| crystal | space group | case | functional | result |
|---|---|---|---|---|
| Ni3CuO | Pm-3m, cubic | - | PBEsol | a 3.723 Å; calculated density 8.229 g cm⁻³; mean NN distance 2.015 Å |
| Nb2Co2GeSi | Pmc21, orthorhombic | at p = 16 GPa | r2SCAN | a 3.600 Å; b 6.923 Å; cell length c 6.131 Å; calculated density 8.789 g cm⁻³; mean NN distance 2.359 Å; shortest Nb–neighbor distance in the first coordination shell 2.575 Å |
| CClF3 | Cmc21, orthorhombic | - | HSE06+D3 | a 7.277 Å; b 9.699 Å; cell length c 4.783 Å; calculated density 2.055 g cm⁻³; mean NN distance 1.414 Å; shortest F–neighbor distance in the first coordination shell 1.333 Å |
| Ti3ZrS3Se5 | Cm | - | r²SCAN+D3(BJ) | a 24.55 Å; b 3.560 Å; cell length c 6.160 Å; calculated density 4.624 g cm⁻³; mean NN distance 2.491 Å; ∠(a, c) of the conventional cell 104.4 ° |